{"formula": "HfSi2N4", "sg": "#9", "xc": "DFT (PBEsol)", "shortest distance from N to its first shell of neighbours [Å]": 1.670, "longest distance from N to its first shell of neighbours [Å]": 1.904}